Calculated properties

CoCu2 (Fm-3m) by WC → magnetic moment 0.53 μB/atom
Sb2Se2Te (R3m), +2% biaxial strain in the (0001) plane, other dimensions held by PET-OMat-S+D3(BJ) (machine-learned potential) (remark: without LO-TO splitting) → highest-frequency Γ mode without LO–TO splitting 180 1/cm
Al2AsSb (P-4m2), -3% uniaxial strain along [100], other dimensions held by r2SCAN meta-GGA → electron effective mass 0.21 m₀
LaYTa2O8 (P2) by PBE0 → calculated direct band gap 6.498 eV